Computed values

Al₆IrRhW₄ (P-3m1) was studied in vdW-DF-cx, where its N(E) within ~0.4 eV of E_F equals 0.419 states/eV per atom. FeIrNbNi (Pmmm) (uud spin arrangement) was studied in DFT (LDA), where its N(E) within ~0.4 eV of E_F equals 0.820 states/eV per atom, its spin polarisation near the Fermi level equals -11.66 %, its largest local magnetic moment (spin contribution) equals 1.424 Bohr magnetons and its ΔE vs. the FM-start solution equals 41.03 meV per Fe atom. Within vdW-DF-cx, NbTa₂Te₈W (Pmm2) is found to have a N(E) within ~0.4 eV of E_F of 0.625 states/eV per atom. Within hybrid DFT (HSE06), BiPd₅ (Cmme) (+0.75% [100] uniaxial strain) is found to have a N(E) within ~0.4 eV of E_F of 0.406 states/eV per atom, an energy relative to the unstrained structure of 0.285 meV atom⁻¹ and a uniaxial stress (+ tensile, − compressive) of 0.761 GPa. Within rVV10, HfV2SnS8 (P2/m) (no spin) is found to have a N(E) within ~0.4 eV of E_F of 0.696 states/eV per atom and a total energy referenced to the ferromagnetically initialised calculation of 101.5 meV per V atom. RuSiTi (Pnma) (biaxially strained by -1.5% in the (001) plane) was studied in DFT (PBEsol), where its N(E) within ~0.4 eV of E_F equals 0.578 states/eV per atom, its energy relative to the unstrained structure equals 4.335 meV atom⁻¹ and its average in-plane stress (tensile positive) equals -3.459 GPa. Within DFT (LDA), Ni8AgAu3 (P-6m2) is found to have a N(E) within ~0.4 eV of E_F of 1.810 states/eV per atom, a spin polarisation near the Fermi level of -42.29 % and a largest local magnetic moment (spin contribution) of 0.450 Bohr magnetons. Mg2Ni10As3P (C2) (+1.5% biaxial strain in the (010) plane) was studied in hybrid DFT (HSE06), where its N(E) within ~0.4 eV of E_F equals 0.390 states/eV per atom, its energy relative to the unstrained structure equals 3.327 meV atom⁻¹ and its average in-plane stress (tensile positive) equals 2.692 GPa. Bi₅La₆Sb (C2/m) (uniaxially strained by +1.5% along [100], zero transverse strain) was studied in vdW-DF, where its N(E) within ~0.4 eV of E_F equals 0.191 states/eV per atom. Within DFT (r2SCAN), Mn5Al3 (I4/mcm) is found to have a N(E) within ~0.4 eV of E_F of 0.502 states/eV per atom, a spin polarisation near the Fermi level of -46.24 % and a largest local magnetic moment (spin contribution) of 3.671 Bohr magnetons. Hf2NbTe6 (P-31m) (P-31m order with 67% unlike pairs) was studied in rev-vdW-DF2, where its N(E) within ~0.4 eV of E_F equals 0.540 states/eV per atom. Zr3HfSe2Te6 (P2/m) (-2.4% biaxial strain in the (010) plane) was studied in v2-sregTM, where its N(E) within ~0.4 eV of E_F equals 0.256 states/eV per atom. AgHfPd₆ (Cmmm) (P4/mmm atomic arrangement) was studied in DFT (r2SCAN), where its N(E) within ~0.4 eV of E_F equals 0.760 states/eV per atom. CuGe₂Ir₄Mn (P4/mmm) was studied in GAM (remark: not the ground state), where its N(E) within ~0.4 eV of E_F equals 0.321 states/eV per atom and its largest local magnetic moment (spin contribution) equals 3.851 Bohr magnetons. Within DFT (r2SCAN), CrFe₂MnZr₂ (Cmcm) (remark: doubtful) is found to have a N(E) within ~0.4 eV of E_F of 0.905 states/eV per atom, a spin polarisation near the Fermi level of -2.27 %, a G_VRH of 69.00 GPa, a VRH Young's modulus of 168.9 GPa, a largest local magnetic moment (spin contribution) of 2.992 Bohr magnetons and a Poisson's ratio (Voigt–Reuss–Hill average) of 0.224. Within TM, Se₈WZr₃ (R-3m) is found to have a N(E) within ~0.4 eV of E_F of 0.447 states/eV per atom. Within DFT (r2SCAN), SnPbSi4CGe5 (R3) (+2.4% biaxial strain in the (0001) plane, other dimensions held) is found to have a N(E) within ~0.4 eV of E_F of 0.119 states/eV per atom, an energy relative to the unstrained structure of 12.77 meV atom⁻¹ and an average in-plane stress (tensile positive) of 3.952 GPa. Within DFT (LDA), Mo₃NbTaTi (P2/m) is found to have a N(E) within ~0.4 eV of E_F of 0.983 states/eV per atom. C₂GaW₃ (P6₃/mmc) (at p = 4 GPa) was studied in AM05, where its N(E) within ~0.4 eV of E_F equals 0.590 states/eV per atom. Within DFT (PBEsol), Ba₃Bi₂N₇ (I4/mmm) is found to have a N(E) within ~0.4 eV of E_F of 1.062 states/eV per atom. SnTi₆Zn (P4/mmm) was studied in DFT (PBEsol), where its N(E) within ~0.4 eV of E_F equals 1.286 states/eV per atom. Within DFT (PBEsol), VCd12 (Im-3) is found to have a N(E) within ~0.4 eV of E_F of 0.484 states/eV per atom, a spin polarisation near the Fermi level of 14.58 % and a largest local magnetic moment (spin contribution) of 2.337 Bohr magnetons. Se₆Te₄Zr₅ (P-3m1) (biaxially strained by +1% in the (0001) plane) was studied in SCAN+rVV10, where its N(E) within ~0.4 eV of E_F equals 0.241 states/eV per atom. NbW3Se8 (Imm2) was studied in r2SCAN+D3(BJ), where its N(E) within ~0.4 eV of E_F equals 0.261 states/eV per atom. HfVW2O10 (Cm) was studied in DFT (PBEsol), where its N(E) within ~0.4 eV of E_F equals 0.214 states/eV per atom, its spin polarisation near the Fermi level equals 29.00 % and its largest local magnetic moment (spin contribution) equals 0.406 Bohr magnetons. Within DFT (r2SCAN), Ti5TaPt6 (Cmmm) is found to have a N(E) within ~0.4 eV of E_F of 0.867 states/eV per atom. Within SCAN+rVV10, MnFe2PtNi2 (P4mm) (remark: doubtful) is found to have a N(E) within ~0.4 eV of E_F of 0.611 states/eV per atom and a largest local magnetic moment (spin contribution) of 3.689 Bohr magnetons. Within rVV10, FePd2Zn (I4/mmm) (spins parallel) is found to have a N(E) within ~0.4 eV of E_F of 0.783 states/eV per atom, a spin polarisation near the Fermi level of -70.73 % and a largest local magnetic moment (spin contribution) of 3.100 Bohr magnetons. CoGa₈Ni₃Sc₄ (Cm) was studied in DFT (r2SCAN), where its N(E) within ~0.4 eV of E_F equals 0.477 states/eV per atom. Mg4TeSeS10 (P-1) (at 2 GPa) was studied in DFT (r2SCAN), where its N(E) within ~0.4 eV of E_F equals 0.199 states/eV per atom. Ga₇Pd₃ (Im-3m) was studied in AM05 (remark: doubtful), where its N(E) within ~0.4 eV of E_F equals 0.274 states/eV per atom. Within SCAN, OS₂Se₃Sn₄Te₂ (Pm) is found to have a N(E) within ~0.4 eV of E_F of 0.225 states/eV per atom.